## R-3m NaN3(01-12) on P3221 SiO2(10-10)
r2SCAN+rVV10 with HSE06 band edges results
valence offset (film less substrate): 2.91 eV
conduction offset (film less substrate): 0.282 eV

## Nb$_{5}$Se$_{4}$ (110) deposited on Li$_{2}$CN$_{2}$ (100)
r2SCAN+rVV10 results
remark: this method failed a lab check: work of separation
work of separation: 0.516 J/m²

## AlF$_{3}$ (01-12) deposited on NiWO$_{4}$ (010)
r2SCAN+rVV10 results
work of separation: 0.694 J/m²
shortest distance across: 2.01 Å
interface dipole: 0.168 eV

## SrTiO$_{3}$ (110) deposited on ZrSe$_{3}$ (001)
r2SCAN+rVV10 results
work of separation: 0.374 J/m²
shortest distance across: 3.35 Å
interface dipole: 0.198 eV

## In$_{0.5625}$Ga$_{0.4375}$As/In$_{0.875}$Al$_{0.125}$P interface, coherently strained to (110)-oriented InP
HSE06+SOC results
electron barrier from the first layer into the second: 0.439 eV
hole barrier from the first layer into the second: 0.490 eV
computed first layer's gap: 0.608 eV
computed second layer's gap: 1.54 eV

## Ti$_{8}$C$_{5}$ (01-12) deposited on tetragonal GeO$_{2}$ (100)
r2SCAN+rVV10 results
shortest distance across: 1.98 Å
interface dipole: -2.13 eV

## Ti5CuBi3 [P63/mcm], (10-10) surface
r2SCAN+rVV10 results
work function: 4.25 eV

## Co$_{2}$MnGe (111) deposited on CaIn$_{2}$P$_{2}$ (0001)
r2SCAN+rVV10 results
remark: this method failed a lab check: work of separation
work of separation: 4.15 J/m²

## hexagonal La (0001) deposited on CaSO$_{4}$ (001)
r2SCAN+rVV10 results
shortest distance across: 2.70 Å
interface dipole: 1.01 eV

## Fm-3m Ag(110) on Fd-3m Gd2Ti2O7(110)
r2SCAN+rVV10 results
shortest distance across: 2.32 Å
interface dipole: 0.841 eV

## CuTe (001) deposited on LiF (100)
r2SCAN+rVV10 results
shortest distance across: 3.33 Å
interface dipole: 0.407 eV

## Hf$_{2}$BN [Cmcm, No. 63]
r²SCAN results
work of adhesion to Cu(111) by r2SCAN: 2.91 J/m²

## Zn(OH)$_{2}$ [P2$_{1}$2$_{1}$2$_{1}$, No. 19]
r2SCAN+rVV10 results
net moment: 0.00 μB/atom

## CdS$_{0.375}$Se$_{0.625}$/In$_{0.8125}$Al$_{0.1875}$As interface, coherently strained to (110)-oriented Zn$_{0.0625}$Cd$_{0.9375}$Se
HSE06+SOC results
hole barrier from the first layer into the second: -0.914 eV
computed first layer's gap: 1.53 eV
computed second layer's gap: 0.537 eV

## cubic NbN (100) deposited on BaMg$_{2}$P$_{2}$ (0001)
r2SCAN+rVV10 results
remark: this method failed a lab check: work of separation
work of separation: 1.07 J/m²

## Fm-3m Au(110) on Ibam Ba2ZnSb2(010), fit 2
r2SCAN+rVV10 results
shortest distance across: 2.69 Å
interface dipole: 2.28 eV